Relaxed structures from a DFT study of interstitial As in InAlP2 (P-4m2)

They can include metastable forms and reference structures, such as a clean host or a free molecule. Learned potentials proposed many of the starting structures, and made any amorphous part.

A periodic cell (Al12AsIn12P24, charge +1), relaxed in r2SCAN with forces of up to 0.25 eV/Å left:
49
Lattice="-4.0164 -8.0328 -5.6938 4.0164 -8.0328 5.6938 -8.0328 4.0164 5.6938" pbc="T T T"
Al -2.029 -10.257 -2.866
Al -6.089 -6.098 -2.794
As -3.139 -6.587 -1.945
P -2.007 -12.163 -1.477
P -6.082 -8.125 -1.511
P -6.046 -4.08 -1.525
P -1.976 -3.616 -1.517
P -2.199 -8.559 -1.294
In -0.047 -8.049 -0.033
In -8.083 -4.074 -0.006
In -4.019 -4.113 -0.022
In -0.02 -0.11 0.026
In -4.244 -8.276 0.258
P -7.856 -1.962 1.403
P -0.027 -6.038 1.501
P -3.987 -2.09 1.539
P -0.049 -14.153 1.58
P -0.023 -10.026 1.575
P -8.064 -6.057 1.565
P -4.028 -6.098 1.579
P -0.02 -2.07 1.6
P -4.088 -10.252 1.722
Al -9.661 -1.271 2.61
Al -2.001 -6.06 2.827
Al -6.049 -6.045 2.849
Al 1.986 -6.028 2.831
Al -5.962 -2.017 2.845
Al -6.112 -10.121 2.917
Al -2.022 -10.105 2.889
Al -2.028 -2.079 2.876
P -6.029 -8.066 4.137
P -1.953 -8.06 4.097
P -2.005 -4.079 4.147
P -6.07 -4.029 4.119
P -6.055 -0.023 4.125
P -6.087 -12.117 4.182
P 1.995 -7.926 4.19
In -3.953 -7.955 5.586
In -0.009 -8.098 5.725
In -7.989 -7.988 5.719
In -0.028 -4.124 5.733
In -4.034 -4.006 5.656
In -8.024 0.006 5.691
In -4.077 -0.032 5.697
P -4.042 -5.999 7.208
P -4.048 -2.033 7.246
P -0.047 -6.114 7.287
Al -2.059 -6.055 8.534
Al -6.025 -5.783 8.503

A periodic cell (Al12AsIn12P24, charge +3), relaxed in r2SCAN with forces of up to 0.10 eV/Å left:
49
Lattice="-4.0164 -8.0328 -5.6938 4.0164 -8.0328 5.6938 -8.0328 4.0164 5.6938" pbc="T T T"
Al -2.016 -10.041 -2.841
Al -6.096 -6.051 -2.812
Al -2.01 -6.06 -2.697
P -2.066 -12.066 -1.591
P -6.003 -8.052 -1.571
P -5.935 -4.032 -1.58
P -2.009 -8.081 -1.51
P -2 -4.036 -1.508
In -0.163 -11.919 0.001
In -4.03 -8.043 0.007
In -0.009 -8.027 0.03
In -7.855 -4.179 0.009
In 0.011 -4.068 0.021
In -0.142 -0.175 0.002
In -3.989 -4.06 0.05
P 0.035 -14.086 1.529
P -3.989 -10.062 1.527
P -8.06 -2.029 1.539
P -4.005 -2.028 1.544
P -0.007 -10.016 1.595
P -8.032 -6.108 1.588
P -4.008 -6.07 1.581
P 0.006 -6.044 1.57
P -0.003 -2.082 1.587
Al -6.008 -10.063 2.716
Al -6.009 -5.973 2.823
Al 1.986 -10.088 2.878
Al -2.025 -10.046 2.856
Al -1.994 -6.02 2.851
Al -5.938 -2.028 2.891
Al -2.018 -2.038 2.858
P -1.952 -8.036 4.124
P 1.96 -8.049 4.113
P -2.03 -4.032 4.145
P -6.035 -0.024 4.146
P -5.997 -12.037 4.193
P -6.01 -8.083 4.196
P -6.056 -4.028 4.158
As -6.023 -10.044 5.702
In 0.004 -8.05 5.721
In -3.85 -7.894 5.722
In -4.019 -4.009 5.68
In -0.036 -4.026 5.674
In -3.994 -0.035 5.662
P -0.009 -6.018 7.237
P -4.023 -2.016 7.231
P -4.033 -5.967 7.307
Al -2 -6.103 8.516
Al -6.019 -2.023 8.526

A periodic cell (Al12AsIn12P24, charge +3), relaxed in r2SCAN with forces of up to 0.21 eV/Å left:
49
Lattice="-4.0164 -8.0328 -5.6938 4.0164 -8.0328 5.6938 -8.0328 4.0164 5.6938" pbc="T T T"
Al -2.006 -10.044 -2.772
Al -6.074 -6.041 -2.848
Al -2.132 -6.034 -2.801
P -6.049 -8.116 -1.554
P -2.029 -12.057 -1.528
P -2.041 -8.032 -1.508
P -6.02 -4.053 -1.524
P -2.01 -4.036 -1.495
In -8.075 -4.011 -0.074
In -0.009 -16.046 -0.004
In -0.04 -12.067 0.046
In -4.015 -12.035 0.031
In -4.028 -4.146 0.032
In 0.004 -4.127 0.037
In -4.005 -8.103 0.078
In -0.062 -8.034 0.087
In -7.946 -7.868 0.291
P -8.271 -2.014 1.451
P 0.133 -2.038 1.465
P -0.073 -14.084 1.574
P -4.018 -10.079 1.613
P 0.002 -10.065 1.578
P -4.036 -6.082 1.606
P -0.022 -6.05 1.631
P -4.058 -2.038 1.582
P -8.02 -5.856 1.661
Al -6.36 -2.048 2.689
Al -1.782 -2.089 2.756
Al -1.992 -10.075 2.873
Al 1.958 -10.068 2.916
Al -6.019 -10.047 2.881
Al -2.036 -6.083 2.885
Al -5.999 -6.001 2.903
Al 1.975 -6.042 2.913
As -4.127 -1.927 4.048
P -6.071 -12.082 4.118
P -6.1 -8.022 4.146
P -5.965 -0.1 4.147
P -2.027 -8.08 4.182
P 1.989 -8.062 4.178
P -2.057 -4.031 4.163
P -6.029 -3.932 4.19
In -4.079 -8.033 5.639
In -0.019 -7.982 5.708
In -3.991 -4.166 5.924
P -0.03 -6.021 7.258
P -4.032 -2.008 7.295
P -4.046 -6.17 7.354
Al -1.988 -6.056 8.546

A periodic cell (Al12AsIn12P24, charge +3), relaxed in r2SCAN with forces of up to 0.26 eV/Å left:
49
Lattice="-4.0164 -8.0328 -5.6938 4.0164 -8.0328 5.6938 -8.0328 4.0164 5.6938" pbc="T T T"
Al -5.968 -5.997 -2.849
P -2.017 -12.11 -1.62
P -6.022 -8.024 -1.611
P -1.956 -8.041 -1.556
P -6.038 -3.99 -1.575
P -1.983 -4.039 -1.558
In -7.999 -7.98 -0.053
In -4.013 -7.949 -0.11
In -4.017 -3.958 -0.071
In -8.023 -4.014 0.003
In 0.033 -12.089 0.081
In -3.948 -11.814 0.392
P -4.165 -5.973 1.445
P -8.056 -6.028 1.54
P 0.008 -6.001 1.538
P -7.993 -2.017 1.54
P 0.019 -1.976 1.501
P 0.042 -14.085 1.571
P 0.014 -10.054 1.579
P -3.994 -2.04 1.57
P -3.97 -9.77 1.661
Al -2.242 -6.109 2.682
Al -10.058 -5.995 2.787
Al -9.98 -2.017 2.835
Al -6.008 -1.984 2.841
Al -1.949 -1.966 2.772
Al -6.001 -9.997 2.898
Al -1.949 -9.994 2.9
Al -6.089 -6.005 2.85
As 0.017 -5.607 3.996
P -5.988 -12.024 4.114
P 2.034 -8.039 4.108
P -5.962 -3.99 4.135
P -1.888 -4.045 4.072
P -5.99 0.008 4.123
P -6.063 -7.993 4.162
P -2.01 -7.969 4.169
In -8 0.067 5.65
In -7.982 -12.014 5.659
In -4.05 -8.041 5.72
In -7.976 -4.122 5.67
In -3.967 -4.118 5.688
In 0.041 -8.088 5.752
P -3.827 -2.017 7.094
P -3.988 -6.046 7.264
P 0.038 -6.01 7.257
Al -5.741 -2.125 8.375
Al -5.992 -6.061 8.534
Al -1.996 -6.009 8.556

A periodic cell (Al24AsIn24P48, atomic moments summing to 0.5 μB), relaxed in r2SCAN:
97
Lattice="0 8.0328 11.3876 8.0328 -12.0491 0 8.0328 12.0491 0" pbc="T T T"
In 8.012 -8 0.019
In 8.034 -4.022 -0.001
In 12.073 -4.03 0.004
In 12.062 4.05 0.02
In 8 8.018 0
P 8.029 -10.016 1.546
P 4.003 -2.024 1.548
P 12.033 -1.992 1.518
P 4.004 1.97 1.527
P 8.036 1.97 1.526
P 12.045 2.033 1.545
P 3.976 5.961 1.483
P 8.064 5.964 1.481
P 8.04 10.059 1.513
P 8.03 -6.005 1.575
P 8.037 -2.022 1.552
P 12.036 6.043 1.579
Al 6.019 5.613 2.593
Al 6.022 10.31 2.73
Al 6.017 -2.056 2.835
Al 10.045 -2 2.849
Al 6.019 1.824 2.805
Al 2.005 2.002 2.839
Al 10.034 2.004 2.838
Al 14.052 2.134 2.836
Al 10.024 10.048 2.846
Al 6.016 -5.995 2.856
Al 10.05 -6.045 2.856
Al 10.014 6.009 2.862
P 10.066 -4.018 4.135
P 2.001 -0.001 4.143
P 10.043 0.002 4.143
P 14.056 0.188 4.128
P 6.019 3.753 4.096
P 2.014 4.005 4.146
P 10.027 4.007 4.145
P 10.007 8.035 4.142
P 6.023 -4.022 4.155
P 6.025 -0.103 4.154
P 14.055 4.085 4.162
As 6.021 6.793 4.619
P 6.018 9.046 4.642
In 8.041 -4.018 5.689
In 4.01 0.001 5.694
In 8.037 0.004 5.696
In 12.059 0.006 5.686
In 0.006 4.025 5.7
In 4.035 4.025 5.678
In 8.004 4.032 5.673
In 12.036 4.023 5.698
In 12.035 8.031 5.687
In 8.02 12.06 5.686
In 3.864 8.088 5.879
In 8.174 8.097 5.881
P 8.029 -6.021 7.25
P 8.02 -2.01 7.236
P 4.013 2.014 7.237
P 8.026 2.021 7.235
P 12.041 2.015 7.241
P 12.043 6.028 7.246
P 12.052 10.039 7.236
P 8.03 14.066 7.247
P 3.963 5.989 7.314
P 8.072 5.995 7.31
P 3.957 10.125 7.348
P 8.082 10.133 7.351
Al 6.018 -2.002 8.535
Al 6.019 2.005 8.534
Al 10.031 2.018 8.534
Al 6.018 6.017 8.55
Al 14.05 6.041 8.534
Al 6.016 14.061 8.533
Al 10.04 14.065 8.534
Al 9.979 -1.977 8.585
Al 1.968 6.001 8.591
Al 10.067 5.998 8.585
Al 6.018 10.048 8.563
Al 10.09 10.068 8.583
P 6.019 0.005 9.837
P 9.987 0.026 9.84
P 6.023 4.005 9.839
P 14.053 4.025 9.818
P 1.993 8.041 9.832
P 6.022 8.026 9.834
P 10.05 8.032 9.829
P 14.053 8.047 9.832
P 6.023 12.055 9.835
P 10.089 12.069 9.837
P 1.985 3.995 9.864
P 10.057 3.997 9.864
In 3.98 11.993 11.334
In 8.065 11.993 11.332
In 8.031 -3.986 11.375
In 4.01 4.006 11.386
In 4 8.004 11.369
In 8.043 8.003 11.369
In 12.044 8.06 11.378

A periodic cell (Al12AsIn12P24, charge +2, atomic moments summing to 0.5 μB), relaxed in r2SCAN with forces of up to 0.17 eV/Å left:
49
Lattice="-4.0164 -8.0328 -5.6938 4.0164 -8.0328 5.6938 -8.0328 4.0164 5.6938" pbc="T T T"
As -4.36 -8.046 -3.133
Al -6.136 -5.92 -2.825
P -2.018 -12.071 -1.561
P -2.036 -4.001 -1.568
P -6.1 -8.024 -1.456
P -2.022 -8.028 -1.536
P -6.017 -3.976 -1.517
In -4.004 -12.031 0.005
In -4.006 -4.027 0.01
In -4 -8.017 0.125
In -8 -4.003 0.051
P 0.019 -13.963 1.522
P -0.001 -10.04 1.548
P 0.036 -2.118 1.527
P -4.039 -2.009 1.533
P -3.992 -10.058 1.573
P -7.986 -5.999 1.602
P -3.99 -5.991 1.588
P 0.007 -6.023 1.554
P -7.998 -1.995 1.572
Al -5.988 -10.034 2.852
Al -1.994 -10.028 2.862
Al -9.977 -6.059 2.875
Al -5.977 -6.017 2.884
Al -1.988 -6.036 2.866
Al -2.122 -2.11 2.871
Al -9.981 -1.973 2.852
Al -6.003 -2.031 2.865
P -5.922 -12.061 4.11
P -5.965 -8.037 4.14
P -1.989 -8.035 4.145
P 1.955 -8.048 4.092
P -5.987 -0.004 4.13
P -2 -4.054 4.174
P -6.003 -4.017 4.166
In -8.011 -7.893 5.574
In -8.039 -0.147 5.569
In -3.972 -8.03 5.713
In 0.003 -8.036 5.699
In -8.007 -4.013 5.702
In -4.008 -4.034 5.715
In -4.144 -0.002 5.849
P -0.016 -6.022 7.216
P -4.001 -6.03 7.26
P -3.993 -2.044 7.284
Al -6.015 -6.038 8.506
Al -1.994 -6.035 8.525
Al -6.013 -2.012 8.527
In -3.994 -4.026 11.121

A periodic cell (Al12AsIn12P24, charge +2, atomic moments summing to 0.5 μB), relaxed in r2SCAN with forces of up to 0.11 eV/Å left:
49
Lattice="-4.0164 -8.0328 -5.6938 4.0164 -8.0328 5.6938 -8.0328 4.0164 5.6938" pbc="T T T"
Al -6.367 -5.982 -2.94
As -3.677 -5.905 -2.306
P -2.055 -12.075 -1.626
P -6.039 -7.984 -1.63
P -1.993 -4.09 -1.625
P -6.072 -3.993 -1.611
P -1.88 -8.202 -1.476
In -4.033 -8.033 -0.003
In -8.058 -4.07 -0.047
In -4.089 -3.966 0.049
P -0.473 -13.987 1.26
P -7.803 -2.011 1.407
P -4.061 -10.052 1.501
P -8.009 -6.038 1.513
P -4.013 -6.011 1.514
P 0.016 -1.984 1.526
P -3.947 -1.939 1.499
P -0.046 -10.087 1.567
P -0.004 -6.047 1.554
Al -6.053 -10.034 2.805
Al -2.082 -10.017 2.805
Al -10.005 -6.09 2.771
Al -6.013 -6.021 2.813
Al -2.024 -6.008 2.818
Al -5.9 -2.001 2.82
Al -1.984 -1.985 2.808
Al -9.29 -2.204 3.103
P -6.049 -12.026 4.112
P 1.97 -8.072 4.091
P -6.027 -8.03 4.098
P -2.05 -8.018 4.078
P -5.999 -4.01 4.098
P -2.03 -3.99 4.073
P -6.028 0.01 4.099
In -8.069 -7.901 5.549
In -4.03 -7.972 5.644
In -0.048 -8.005 5.614
In -0.04 -3.992 5.62
In -3.998 -3.998 5.657
In -4.014 -0.008 5.666
In -7.889 -4.062 5.778
In -7.931 -0.029 5.755
P -0.24 -6.001 7.138
P -4.095 -6.006 7.203
P -4.028 -2.008 7.209
Al -6.065 -6.042 8.472
Al -2.136 -6.003 8.519
Al -6.016 -2.042 8.509
In -4.046 -4.07 11.307

A periodic cell (Al12AsIn12P24, charge +3), relaxed in HSE06:
49
Lattice="-4.0164 -8.0328 -5.6938 4.0164 -8.0328 5.6938 -8.0328 4.0164 5.6938" pbc="T T T"
As -4.021 -8.03 -2.855
Al -6.148 -5.908 -2.85
P -6.041 -8.027 -1.554
P -1.994 -8.033 -1.551
P -2.033 -12.097 -1.548
P -6.034 -3.982 -1.524
P -2.038 -3.967 -1.545
In -8.035 -3.999 0.014
In -4.033 -4.019 -0.001
In -4.014 -8.028 0.212
P -7.973 -6.006 1.543
P -7.992 -1.993 1.529
P -4.052 -2.009 1.519
P -0.004 -14.033 1.556
P -4.01 -10.092 1.578
P -0.019 -10.077 1.558
P -4.013 -5.971 1.588
P -0.012 -5.986 1.553
P 0.008 -2.037 1.559
Al -6.021 -10.045 2.848
Al -9.926 -6.132 2.845
Al -2.125 -2.124 2.846
Al -6.018 -2.023 2.848
Al -9.929 -1.897 2.837
Al -2.016 -10.029 2.872
Al -6.007 -6.038 2.884
Al -2.009 -6.037 2.87
P -5.971 -12.059 4.116
P -5.979 -8.053 4.143
P -2 -8.033 4.142
P 1.948 -8.035 4.102
P -6.033 -4.02 4.143
P -5.978 0.005 4.109
P -2.019 -4.054 4.166
In -8.013 -7.92 5.578
In -8.016 -0.109 5.572
In -3.985 -8.017 5.693
In -0.015 -8.032 5.691
In -4.026 -4.042 5.696
In -0.017 -4.01 5.685
In -7.911 -4.017 5.796
In -4.125 -0.019 5.802
P -4.019 -6.03 7.236
P -0.038 -6.02 7.204
P -4.002 -2.049 7.244
Al -6.011 -6.018 8.509
Al -2.019 -6.019 8.512
Al -6.01 -2.019 8.515
In -4.022 -4.024 11.171

A periodic cell (Al12AsIn12P24, charge +2, net moment 1 μB), relaxed in HSE06:
49
Lattice="-4.0164 -8.0328 -5.6938 4.0164 -8.0328 5.6938 -8.0328 4.0164 5.6938" pbc="T T T"
P -4.04 -6.008 -3.924
Al -1.953 -10.102 -2.697
Al -6.125 -6.04 -2.737
Al -1.934 -5.93 -2.701
P -2.027 -12.152 -1.523
P -6.054 -8.029 -1.476
P -2.004 -8.009 -1.519
P -6.054 -4.003 -1.522
P -2.046 -3.907 -1.494
In -8.064 -8.021 0.037
In -4.005 -7.987 0.005
In 0.006 -8.033 0.011
In -4.061 -4.022 0.04
In -8.014 -4.016 0.092
As -11.058 -3.991 1.228
P -0.083 -10.135 1.444
P -3.976 -10.021 1.48
P -0.084 -5.94 1.454
P -8.066 -6.04 1.593
P -4.049 -6.021 1.572
P -8.057 -1.975 1.567
P -4.056 -2.023 1.582
P -0.033 -1.982 1.752
Al -5.978 -9.972 2.705
Al -2.024 -10.059 2.837
Al -2.036 -6.013 2.835
Al -6.047 -6.029 2.867
Al -6.061 -2.012 2.876
Al -2.121 -1.985 2.949
P -5.715 -12.072 3.833
P 1.678 -8.055 3.864
P -6.012 -8.071 4.124
P -1.993 -8.04 4.109
P -2.026 -4.027 4.149
P -6.024 0.019 4.149
P -6.043 -4.022 4.151
In -8.019 -8.155 5.636
In -3.996 -8.057 5.652
In -0.055 -8.084 5.733
In -4.033 -4.032 5.676
In -0.028 -4.014 5.684
In -8.033 0.123 5.657
P -4.035 -6.049 7.206
P 0.045 -6.046 7.178
P -4.044 -2.029 7.226
Al -6.117 -6.108 8.38
Al -1.969 -6.132 8.401
Al -6.121 -1.955 8.397
In -4.051 -4.057 10.186

A periodic cell (Al12AsIn12P24, charge +1), relaxed in HSE06 with forces of up to 0.11 eV/Å left:
49
Lattice="-4.0164 -8.0328 -5.6938 4.0164 -8.0328 5.6938 -8.0328 4.0164 5.6938" pbc="T T T"
P -4.034 -5.982 -3.822
Al -1.955 -10.087 -2.675
Al -6.135 -6.015 -2.713
Al -1.938 -5.939 -2.678
P -1.99 -12.161 -1.517
P -6.059 -8.02 -1.467
P -1.983 -8.008 -1.494
P -6.107 -3.986 -1.481
P -2.025 -3.901 -1.469
In -3.992 -7.97 0
In 0.004 -8.029 0.038
In -4.074 -4.016 0.029
In -0.007 -3.825 0.015
In -8.146 -4.009 0.08
As -11.182 -3.974 1.153
P -0.067 -10.147 1.444
P -3.95 -10.011 1.452
P -0.079 -5.92 1.454
P -8.076 -6.034 1.595
P -4.053 -6.011 1.579
P -8.069 -1.972 1.57
P -4.053 -2.021 1.588
P -0.022 -1.979 1.848
Al -5.961 -9.981 2.666
Al -2.013 -10.07 2.836
Al -2.03 -6.019 2.838
Al -6.059 -6.034 2.87
Al -6.071 -2.001 2.873
Al -2.123 -1.996 2.973
P -5.707 -12.08 3.716
P 1.72 -8.065 3.806
P -6.031 -8.093 4.118
P -1.976 -8.051 4.109
P -6.051 0.036 4.149
P -6.054 -4.018 4.152
P -2.026 -4.044 4.169
In -3.998 -8.074 5.629
In -8.019 -8.209 5.687
In 0.016 -8.111 5.687
In -4.043 -4.04 5.677
In -0.002 -4.033 5.683
In -4.066 0.026 5.722
P 0.074 -6.089 7.149
P -4.025 -6.071 7.179
P -4.042 -2.02 7.204
Al -6.096 -6.126 8.376
Al -1.947 -6.138 8.357
Al -6.113 -1.952 8.391
In -4.008 -4.037 10.181

A periodic cell (Al12AsIn12P24, net moment 1 μB), relaxed in HSE06 with forces of up to 0.12 eV/Å left:
49
Lattice="-4.0164 -8.0328 -5.6938 4.0164 -8.0328 5.6938 -8.0328 4.0164 5.6938" pbc="T T T"
Al -5.998 -6.025 -2.852
P -1.97 -11.898 -1.569
P -5.966 -8.026 -1.565
P -1.996 -4.16 -1.576
P -5.984 -4.024 -1.556
P -1.963 -8.029 -1.504
In -7.989 -7.989 -0.062
In -3.967 -12.07 -0.001
In -3.985 -8.039 0.018
In -8 -4.006 -0.037
In -3.977 -4.01 -0.005
In -11.91 -4.033 0.168
P 0.008 -10.081 1.497
P -7.985 -6.004 1.514
P -0.006 -5.976 1.469
P -8.001 -2.014 1.522
P 0.066 -14.021 1.613
P -3.986 -10.056 1.551
P -3.97 -6.019 1.55
P -4.026 -2.073 1.644
P 0.086 -2.05 1.638
Al -1.966 -10.067 2.835
Al -6.007 -10.023 2.831
Al -5.988 -6.028 2.823
Al -1.956 -6.014 2.846
Al -9.952 -5.941 2.868
Al -9.977 -2.085 2.862
Al -6.039 -2.03 2.884
Al -1.962 -2.012 2.864
P -5.995 -8.03 4.127
P -1.932 -8.049 4.112
P -6.01 -4.041 4.147
P -6.023 0.009 4.143
P -6.047 -12.014 4.158
P -1.964 -4.023 4.154
P 2.055 -9.164 4.649
As 1.971 -6.895 4.626
In -3.96 -8.061 5.634
In -8.009 -8.076 5.66
In -7.982 -4.023 5.708
In -3.993 -4.024 5.664
In -8.047 0.068 5.656
In -0.142 -8.056 5.892
P -3.974 -6.055 7.175
P -3.954 -1.973 7.151
P -0.043 -5.977 7.336
Al -5.998 -1.679 8.291
Al -5.998 -6.288 8.371
Al -2.044 -5.997 8.588

A periodic cell (Al12AsIn12P24, charge -1), relaxed in HSE06:
49
Lattice="-4.0164 -8.0328 -5.6938 4.0164 -8.0328 5.6938 -8.0328 4.0164 5.6938" pbc="T T T"
Al -6.286 -6.03 -2.704
P -2.058 -11.99 -1.65
P -6.038 -8.039 -1.45
P -6.085 -4.007 -1.461
P -1.945 -8.045 -1.437
P -1.956 -3.968 -1.424
In -3.954 -12.097 0.036
In -4.024 -3.998 0.027
In 0.056 -8.076 0.088
In -8.045 -8.024 0.08
In -3.996 -8.025 0.052
In 0.04 -3.963 0.113
In -8.137 -3.945 0.054
P -1.139 -14.057 1.045
P -4.034 -10.065 1.552
P -0.071 -10.115 1.572
P -8.019 -5.975 1.56
P -3.976 -5.997 1.556
P -0.007 -6.028 1.575
P -7.797 -1.988 1.636
P -3.907 -1.988 1.569
P 0.02 -1.921 1.598
Al -6.043 -10.063 2.85
Al 1.936 -10.121 2.811
Al -5.985 -5.981 2.816
Al -10.022 -5.947 2.839
Al -2.059 -10.069 2.881
Al -1.998 -6.037 2.896
Al 1.991 -6.035 2.861
Al -5.853 -1.993 2.912
Al -1.96 -1.991 2.908
Al -9.698 -1.982 3.105
P 1.931 -8.11 4.03
P -6.017 -7.99 4.034
P -6.061 -12.108 4.085
P -2.028 -8.057 4.173
P -5.994 -4.016 4.182
P -1.969 -4.021 4.181
P -6.021 0.008 4.209
In 3.927 -8.091 5.606
In -8.065 -7.955 5.578
In -4.084 -8.093 5.695
In 0.024 -8.024 5.696
In -3.986 -4.04 5.718
As -6.804 -10.004 6.769
P -4.118 -6.073 7.215
P -0.193 -6.061 7.266
P -4.037 -2.032 7.262
Al -2.145 -6.073 8.522

A periodic cell (Al12AsIn12P24, charge -3), relaxed in HSE06 with forces of up to 0.10 eV/Å left:
49
Lattice="-4.0164 -8.0328 -5.6938 4.0164 -8.0328 5.6938 -8.0328 4.0164 5.6938" pbc="T T T"
Al -2.243 -10.192 -2.752
Al -5.999 -5.982 -2.847
P -1.948 -4.11 -1.715
P -5.945 -3.949 -1.663
P -2.048 -8.166 -1.541
P -6.059 -7.963 -1.488
P -2.174 -12.159 -1.422
In -3.853 -3.961 -0.139
In -4.015 -7.964 0.021
In -0.023 -8.009 -0.025
In -0.103 -3.913 -0.046
In -8.061 -7.95 0.085
As -9.297 -4.961 0.548
In -6.934 -3.924 0.724
P -0.014 -14.104 1.458
P -0.014 -10.034 1.49
P -0.022 -5.963 1.497
P -3.916 -5.936 1.518
P -4.062 -9.974 1.57
P -4.098 -2.013 1.564
P -0.206 -1.957 1.574
P -7.985 -1.73 1.699
P -8.141 -6.53 2.135
Al -9.923 -2.975 2.096
Al -6.006 -5.68 2.685
Al -2.004 -9.997 2.806
Al 1.941 -6.015 2.839
Al 1.971 -10.097 2.865
Al -6.093 -9.897 2.868
Al -1.974 -5.994 2.852
Al -2.138 -1.969 2.903
Al -6.034 -1.851 2.967
P -6.144 -11.877 4.088
P -2.034 -7.998 4.149
P 1.822 -8.046 4.077
P -6.014 -7.852 4.079
P -2.07 -3.994 4.195
P -5.996 -3.865 4.236
P -6.014 0.157 4.244
In -8.03 -8.032 5.614
In 3.847 -8.035 5.553
In -4.081 -8.003 5.656
In -0.073 -8.009 5.756
In -4.037 -3.99 5.808
In -0.117 -4.023 5.82
P -4.045 -6.018 7.254
P -0.058 -6.021 7.34
P -4.068 -1.958 7.26
Al -2.082 -5.882 8.628

A periodic cell (Al12AsIn12P24, charge -2, net moment 1 μB), relaxed in HSE06 with forces of up to 0.15 eV/Å left:
49
Lattice="-4.0164 -8.0328 -5.6938 4.0164 -8.0328 5.6938 -8.0328 4.0164 5.6938" pbc="T T T"
Al -2.085 -10.068 -2.923
Al -6.048 -5.997 -2.822
P -1.979 -4.137 -1.72
P -2.105 -12.068 -1.567
P -2.036 -8.126 -1.575
P -5.954 -3.986 -1.599
P -6.035 -7.995 -1.506
In -0.059 -12.041 -0.06
In -3.858 -3.952 -0.111
In -0.101 -3.935 -0.085
In -4.006 -7.981 0.009
In -7.987 -7.866 0.11
As -9.462 -4.651 0.289
In -7.04 -3.913 0.736
P -0.103 -14.079 1.462
P -0.043 -10.036 1.501
P -0.039 -5.976 1.471
P -3.96 -5.947 1.529
P -4.045 -10.005 1.56
P -4.059 -2.013 1.574
P -0.163 -1.992 1.556
P -7.943 -1.74 1.873
P -7.881 -6.22 1.98
Al -9.998 -2.846 2.107
Al -2.018 -10.026 2.844
Al -1.993 -6.003 2.842
Al 1.933 -6.006 2.809
Al 1.937 -10.11 2.877
Al -6.067 -9.939 2.858
Al -2.09 -1.993 2.893
Al -5.842 -5.982 3.004
Al -5.937 -1.898 3.029
P -6.436 -11.948 4.009
P 1.733 -8.032 4.044
P -5.972 -8.036 4.249
P -2.057 -8.011 4.151
P -2.057 -4.007 4.181
P -5.948 -3.948 4.244
P -5.961 0.135 4.283
In 3.645 -8.047 5.631
In -8.051 -4.005 5.649
In -0.043 -4.002 5.724
In -4.004 -8.068 5.765
In -0.114 -8.007 5.768
In -3.986 -3.975 5.827
P -4.078 -6.029 7.261
P -0.066 -5.981 7.304
P -4.048 -1.913 7.261
Al -2.103 -5.967 8.586

A periodic cell (Al12AsIn12P24, charge +3), relaxed in DD-RSH-CAM:
49
Lattice="-4.0164 -8.0328 -5.6938 4.0164 -8.0328 5.6938 -8.0328 4.0164 5.6938" pbc="T T T"
As -4.021 -8.031 -2.855
Al -6.149 -5.909 -2.85
P -2.034 -12.097 -1.555
P -6.041 -8.028 -1.56
P -1.996 -8.032 -1.556
P -2.04 -3.966 -1.551
P -6.034 -3.982 -1.53
In -8.035 -3.999 0.013
In -4.033 -4.019 -0.001
In -4.014 -8.028 0.214
P -7.972 -6.004 1.549
P -7.992 -1.993 1.535
P -4.053 -2.008 1.525
P -0.005 -14.033 1.562
P -4.01 -10.094 1.585
P -0.02 -10.08 1.564
P -4.013 -5.969 1.596
P -0.013 -5.983 1.559
P 0.008 -2.036 1.565
Al -6.021 -10.046 2.848
Al -9.925 -6.132 2.845
Al -2.124 -2.124 2.845
Al -6.018 -2.024 2.849
Al -9.93 -1.897 2.837
Al -2.016 -10.029 2.873
Al -6.007 -6.039 2.886
Al -2.009 -6.037 2.87
P -5.969 -12.059 4.109
P -5.978 -8.054 4.137
P -1.999 -8.032 4.136
P 1.947 -8.035 4.095
P -6.035 -4.021 4.138
P -5.975 0.005 4.102
P -2.019 -4.055 4.159
In -8.013 -7.922 5.577
In -8.015 -0.107 5.57
In -3.984 -8.017 5.693
In -0.014 -8.032 5.691
In -4.026 -4.042 5.695
In -0.016 -4.01 5.685
In -7.913 -4.017 5.797
In -4.122 -0.019 5.802
P -4.019 -6.03 7.242
P -0.039 -6.02 7.21
P -4.002 -2.05 7.25
Al -6.011 -6.017 8.508
Al -2.019 -6.019 8.512
Al -6.01 -2.019 8.514
In -4.022 -4.023 11.17

A periodic cell (Al12AsIn12P24, charge +2, net moment 1 μB), relaxed in DD-RSH-CAM:
49
Lattice="-4.0164 -8.0328 -5.6938 4.0164 -8.0328 5.6938 -8.0328 4.0164 5.6938" pbc="T T T"
P -4.04 -6.012 -3.92
Al -1.953 -10.102 -2.696
Al -6.124 -6.041 -2.737
Al -1.934 -5.93 -2.701
P -2.028 -12.153 -1.529
P -6.053 -8.029 -1.481
P -2.003 -8.009 -1.525
P -6.056 -4.004 -1.527
P -2.047 -3.906 -1.5
In -8.064 -8.022 0.038
In -4.003 -7.986 0.006
In 0.007 -8.033 0.013
In -4.062 -4.023 0.04
In -8.016 -4.016 0.095
As -11.052 -3.991 1.23
P -0.086 -10.139 1.447
P -3.975 -10.02 1.486
P -0.086 -5.937 1.457
P -8.066 -6.042 1.6
P -4.049 -6.021 1.58
P -8.057 -1.973 1.573
P -4.057 -2.025 1.589
P -0.032 -1.977 1.755
Al -5.978 -9.973 2.706
Al -2.024 -10.059 2.839
Al -2.036 -6.013 2.836
Al -6.047 -6.029 2.868
Al -6.062 -2.012 2.878
Al -2.12 -1.983 2.947
P -5.708 -12.072 3.826
P 1.669 -8.056 3.855
P -6.01 -8.071 4.118
P -1.991 -8.039 4.103
P -6.043 -4.022 4.146
P -2.025 -4.026 4.141
P -6.023 0.018 4.143
In -8.019 -8.161 5.635
In -3.994 -8.057 5.651
In -0.054 -8.085 5.735
In -4.031 -4.032 5.676
In -0.028 -4.013 5.684
In -8.032 0.129 5.656
P -4.036 -6.049 7.212
P 0.045 -6.044 7.184
P -4.045 -2.03 7.233
Al -6.119 -6.107 8.379
Al -1.969 -6.132 8.402
Al -6.124 -1.955 8.396
In -4.053 -4.058 10.184
